[optB88-vdW//r2SCAN+rVV10] amorphous HfO₂ surface with an OH density of 6.7 nm⁻², reaction O-H* + Hf(NMe2)4 → O-Hf(NMe2)3* + HNMe2 (Hf(NMe2)4 = tetrakis(dimethylamido)hafnium) at a full inhibitor layer of 1,2,4-triazole (bound by triazole + OH* → C2H2N3* + H2O; 4.2 per nm²), less one molecule per cell,, lateral cell area: 1.19 nm² (remark: not checked against measurements; one patch of a glass that a learned potential made; the top may be a constrained point on the way into the layer): transition-state energy referenced to the reactants at infinite separation = -0.61 eV, activation energy from the adsorbed state = 0.75 eV, change in transition-state energy due to the inhibitor (inhibited − uninhibited, most favorable site on each) = 1.41 eV
[optB88-vdW//r2SCAN+rVV10] TiN(111), with a full layer of F in the places of the next N, reaction F* + Hf(NEtMe)4 → NEtMe* + HfF(NEtMe)3 (Hf(NEtMe)4 = tetrakis(ethylmethylamido)hafnium), 0.93 nm² cell (remark: r2SCAN+rVV10 missed its lab check on barriers; a higher saddle may lie on the way; a structure isn't fully relaxed; crowded by its periodic images): activation energy from the adsorbed state = 2.04 eV, transition-state energy referenced to the reactants at infinite separation = 0.75 eV
[r2SCAN+rVV10] clean Cu(111) surface, reaction [C6H6N]* + Si(NCO)4 → NCO* + [C6H6N]Si(NCO)3 at a full inhibitor layer of aniline (bound by aniline → C6H6N* + ½ H2; 5.4 per nm²), lateral cell area: 1.48 nm² (remark: a surface atom is drawn up, over an unknown barrier; an unconfirmed saddle): transition-state Bader charge of the reacting Cu atom = 0.68 e, transition-state Bader charge of the reacting Si atom = 3.29 e
[optB88-vdW//r2SCAN+rVV10] α-cristobalite SiO2(101) with 4.9 Cl per nm², reaction MoCl5 → MoCl4(Cl)* + Cl* (in which the surface's Si-Cl bond parts, with what it took from the surface in brackets), 1.63 nm² cell (remark: r2SCAN+rVV10 missed its lab check on barriers): activation energy from the adsorbed state = 1.35 eV, transition-state energy referenced to the reactants at infinite separation = 0.82 eV